Calculated properties

thermal ALD of Ti5Si3 on Si/Ti-terminated Ti5Si3(0001) from Ti(N(CH3)2)2Cl2, then Si2H6, doses: 10 Pa for 2 s then 100 Pa for 10 s, with 5 s purges by a mean-field microkinetic model on RPBE//rev-vdW-DF2 (worse than guessing on published processes) (remark: this model missed its lab check; growth from the precursor alone may be false; the model has no sink for the precursor's carbon, so any that stays limits growth; no growth of Ti5Si3; that may be false, as this functional puts deposition too far uphill; not yet steady) → net growth per cycle of silicon at a deposition temperature of 100 °C 0.00 atoms/nm², net growth per cycle of titanium at a deposition temperature of 100 °C 0.00 atoms/nm²
thermal ALD of TiSi2 on Si-terminated C49-TiSi2(021) (axes a < c < b) from Ti(C6H6)2, then SiH4, then H2, doses: 10 Pa for 2 s then 100 Pa for 10 s then 100 Pa for 10 s, with 5 s purges by a mean-field microkinetic model on r2SCAN+rVV10//rev-vdW-DF2 (worse than guessing on published processes) (remark: this model missed its lab check; growth from the precursor alone may be false; the model has no sink for the precursor's carbon, so any that stays limits growth; no growth of TiSi2, with solid SiC favoured; that may be false, as this functional puts deposition too far uphill; the lack of growth may be false, as a ligand can't leave in the model) → net growth per cycle of silicon at a deposition temperature of 400 °C 0.18 atoms/nm², net growth per cycle of titanium at a deposition temperature of 400 °C 0.093 atoms/nm²